First-principles data

At the MACE-MPA-0 (machine-learned potential) level, the (100) facet of monoclinic Al<sub>3</sub>Ga<sub>2</sub>O<sub>8</sub> in C2/m, monoclinic (13.5 Å thick film) shows a surface formation energy of 0.80 J m⁻². According to PET-MAD-S 1.6+D3(BJ) (machine-learned potential), the (100) facet of tetragonal Br<sub>5</sub>Fr<sub>2</sub>NbSe in I4mm, tetragonal (7.6 Å thick film) has a surface formation energy of 0.26 J m⁻². At the PET-MAD-S 1.6 (machine-learned potential) level, the (100) facet of tetragonal AgBr<sub>2</sub>Cs in P4/nmm, tetragonal (10.4 Å thick film) shows a surface formation energy of 0.18 J m⁻². According to vdW-DF-C09, the (100) facet of monoclinic Mo<sub>10</sub>Ta in C2/m, monoclinic (11.2 Å thick film) (remark: doubtful: it includes the strain energy of another functional's geometry) has a surface formation energy of 3.90 J m⁻². According to r2SCAN+SOC, the (10-10) surface of MgScGa in P63/mmc (12.3 Å film) has a surface formation energy of 1.67 J m⁻². According to HSE06, the (11-20) facet of trigonal Co<sub>3</sub>RhRu<sub>2</sub> in P3m1, trigonal (7.9 Å thick film) (remark: doubtful: it includes the strain energy of another functional's geometry) has a surface formation energy of 2.40 J m⁻². At the BEEF-vdW level, the (100) surface of NiSeO3 in Pnma (11.7 Å film) (remark: not the ground state; doubtful: it includes the strain energy of another functional's geometry) shows a surface formation energy of 0.53 J m⁻². At the PET-OMat-S (machine-learned potential) level, the (311) surface of L12 Fe3Pt in Pm-3m (4.4 Å film) shows a surface formation energy of 2.17 J m⁻². At the EAM (force field) level, the (100) surface of TaFe2Pt in I-4m2 (7.4 Å film) shows a surface formation energy of 2.45 J m⁻². At the PBEsol level, the (11-20) surface of TaVN in P3m1 (4.5 Å film) shows a surface formation energy of 3.08 J m⁻². According to PBEsol, the (100) facet of tetragonal AuCs<sub>2</sub>H<sub>5</sub> in I4mm, tetragonal (12.4 Å thick film) has a surface formation energy of 0.15 J m⁻². At the r2SCAN level, the (110) facet of tetragonal In<sub>5</sub>Pt in I4/mcm, tetragonal (10.5 Å thick film) shows a surface formation energy of 0.59 J m⁻². At the SOGGA level, the (110) surface of RhPt2Ni2Al5 in P4/mmm (6.2 Å film) (remark: doubtful: it includes the strain energy of another functional's geometry) shows a surface formation energy of 1.77 J m⁻². At the r2SCAN+SOC level, the (10-10) surface of Sr6RhGa2 in P-62m (22.9 Å film) (remark: doubtful: it includes the strain energy of another functional's geometry) shows a surface formation energy of 0.51 J m⁻². According to r2SCAN+SOC, the (110) surface of IrRh2Pt in P4/mmm (3.8 Å film) has a surface formation energy of 2.62 J m⁻². At the PET-OMat-S (machine-learned potential) level, the (001) surface of Co2Ni in I41/amd (10.3 Å film) shows a surface formation energy of 2.46 J m⁻². At the r2SCAN+D3(BJ) level, the (001) facet of tetragonal AgScTe<sub>2</sub> in P-42<sub>1</sub>m, tetragonal (9.1 Å thick film) shows a surface formation energy of 0.48 J m⁻². According to r2SCAN, the (11-20) facet of trigonal AgCu<sub>4</sub>Ni in P-3m1, trigonal (7.8 Å thick film) has a surface formation energy of 1.51 J m⁻². According to AM05, the (110) facet of tetragonal Ag<sub>4</sub>AuZn<sub>4</sub> in I4/mmm, tetragonal (6.2 Å thick film) (remark: doubtful: it includes the strain energy of another functional's geometry) has a surface formation energy of 1.32 J m⁻². At the LDA level, the (100) facet of tetragonal AgBO<sub>4</sub>Zn<sub>2</sub> in I-42m, tetragonal (11.8 Å thick film) (remark: doubtful: it includes the strain energy of another functional's geometry) shows a surface formation energy of 1.81 J m⁻². At the PBEsol level, the (110) facet of cubic CoMn<sub>2</sub>Sn in F-43m, cubic (4.2 Å thick film) (remark: doubtful: the cells may be in different spin or electronic states, so their differences needn't come from the stated change) shows a surface formation energy of 1.71 J m⁻². At the r2SCAN level, the (110) facet of tetragonal ordered ScAs<sub>0.5</sub>Sb<sub>0.5</sub> in P4/mmm, tetragonal (8.4 Å thick film) shows a surface formation energy of 0.60 J m⁻². According to r2SCAN+D3(BJ), the (11-20) facet of rhombohedral AsGa<sub>5</sub>NP<sub>3</sub> in R3m, rhombohedral (3.8 Å thick film) has a surface formation energy of 0.61 J m⁻². At the MS-PBEl level, the (10-10) facet of hexagonal CHf<sub>2</sub>Tl in P6<sub>3</sub>/mmc, hexagonal (14.3 Å thick film) (remark: doubtful: it includes the strain energy of another functional's geometry) shows a surface formation energy of 2.31 J m⁻².